Within HSE06@PBE, germanium nitride (Ge3N4) [P31c] is found to have a calculated smallest direct gap of 3.734 eV.
A sheet of GaInS2 (biaxially strained in plane by +1%) was studied in WC, where its calculated smallest direct gap equals 1.629 eV.